Calculated properties

## LuFe₄B (P6/mmm, #191)
DFT-PBE results
lattice parameter a: 5.005 Å
c-axis length: 7.006 Å
observed: a = 5.035 Å (CeCo4B type, 298 K)

## Ga₂AlN₃ (P6₃mc, #186)
DFT-PBEsol results
lattice parameter a: 3.159 Å
c-axis length: 15.39 Å
volumetric mass density: 5.207 g/cm3
average distance from each atom to its closest neighbor: 1.919 Å

## Nb2WMoS8 (P3m1)
PBE+D3(BJ) results
lattice parameter a: 3.223 Å
c-axis length: 23.97 Å
volumetric mass density: 5.561 g/cm3
average distance from each atom to its closest neighbor: 2.433 Å

## VMoS₂Te₂ (P6̄m2, #187), using the WMoS₂Te₂ cell parameters
DFT (LDA) results
net magnetic moment μ: 0.0 μB per atom

## SnMoTe4 (P-6m2)
DFT (LDA) results
D(E) averaged from about 0.2 eV below to about 0.2 eV above EF: 0.397 states/eV per atom

## NiAlF₅ (C2/m, #12), (001) plane strained biaxially by +1.6%
DFT-PBEsol results
volume per atom: 12 Å3/atom

## h-BN (P63/mmc), +2% biaxial strain in the (0001) plane
non-SCC DFTB+LJ (tight binding) results
electron band mass: 0.62 m0

## Cu₃BiP₂Cl₂ (Fmm2, #42), under 3 GPa
DFT-PBE results
volume per atom: 20 Å3/atom

## ordered PbZr₀.₅Ti₀.₅O₃ (Pmm2, #25)
DFT-PBEsol results
longest Zr bond length in the first coordination shell: 2.296 Å

## ordered In₀.₅Ga₀.₅P₀.₅As₀.₅ (Pmm2, #25), (100) plane strained biaxially by -0.5%
PW91 results
remark: doubtful: the gap is so narrow that the bands may be crossed or inverted
computed minimum direct energy gap: 0.108 eV

## InAl5As6 (Pmm2)
DFT-PBEsol results
heat of formation: -0.4 eV atom⁻¹

## YScN₂ (P4/mmm, #123)
DFT (LDA) results
volume per atom: 12 Å3/atom